Simulation summary

- Mo2SSe3, freestanding sheet, biaxially strained in plane by +2.25%: HSE06@PBE calculated minimum direct band gap 1.918 eV
- Hf2ZrSnO8 (space group P1), +1.6% uniaxial strain along [001]: PBEsol E(ε) − E(0) 1.975 meV/atom, tension-positive uniaxial stress 3.616 GPa
- K2TaNbO6 (space group #99), -0.8% (001) biaxial strain: PBE (remark: doubtful) average electron effective mass 0.42 m_e
- 4H-elemental silver (space group #194), initial symmetry P63/mmc: PBE+D3(BJ) (remark: doubtful: it includes the strain energy of another functional's geometry) energy with respect to the hexagonal close-packed structure -3.57 meV/atom
- BST50 (space group #225), -1% (111) biaxial strain: PBEsol E(ε) − E(0) 3.221 meV/atom, average in-plane stress (σ_xx + σ_yy)/2 (tensile > 0) -3.988 GPa
- Pt3NbS4Se4 (space group #156): r²SCAN electronic density of states near the Fermi level (within about 0.4 eV) 0.568 states/eV per atom
- zinc metastannate (space group #12), ε_[001] = +1.5%, uniaxial: MACE-MPA-0 (machine-learned potential) E(ε) − E(0) 0.970 meV/atom, tension-positive uniaxial stress 1.642 GPa
- Sn3GeO8 (space group P2), +1% uniaxial strain along [010]: HSE06@PBE calculated bandgap energy 3.00 eV
- θ-aluminium oxide, +0.5% (001) biaxial strain: PBE E(ε) − E(0) 0.585 meV/atom, average in-plane stress (σ_xx + σ_yy)/2 (tensile > 0) 1.946 GPa
- Ni3Ag3Sn2 (space group #25), +0.5% (010) biaxial strain: SevenNet-0 (machine-learned potential) cell volume per atom 16.2 Å3/atom
- TiRuNiIr (space group P4mm), on the lattice of TiRuNiAl: PBE electronic density of states near the Fermi level (within about 0.2 eV) 0.843 states/eV per atom, average Fermi velocity 2.666 10⁵ m/s
- IrCuAl2 (space group #123), under 2 GPa: PBEsol lattice parameter a 2.956 Å, c 5.951 Å, density 9.889 g/cm^3, mean nearest-neighbor separation 2.557 Å, minimum first-shell distance around Ir 2.584 Å, distance from iridium to the furthest atom in its first coordination sphere 2.584 Å
- corundum-type chromic oxide, +2.4% shear, axes [11-20] and [1-100]: rigid-ion Morse (force field) E(ε) − E(0) 1.980 meV/atom, shear stress 2.688 GPa
- Pd8PI (space group #81), ε_[110] = -2%, uniaxial: PBE electronic density of states near the Fermi level (within about 0.2 eV) 0.462 states/eV per atom, E(ε) − E(0) 2.219 meV/atom, tension-positive uniaxial stress -2.174 GPa
- Sb2Se2Te (space group #166), +2% (0001) biaxial strain: PBE+D3(BJ) strain perpendicular to the (0001) plane -2.248 %
- CaTiO2Te (space group #123): MACE-MPA-0 (machine-learned potential) lowest optical phonon frequency at Γ (imaginary shown as negative) -444.8 cm⁻¹